Calculated properties

GGA-PBEsol run on Zr2Nb2CB3 (Cmmm, orthorhombic) finished: elastic Debye temperature = 646.5 K
r2SCAN+D3(BJ)-ATM run on rhombohedral perovskite lanthanum aluminate finished: formation energy = -3.7 eV per atom [observed: formation enthalpy -3588 kJ/mol for La2Al2O6, or -3.7185 eV/atom (298 K)]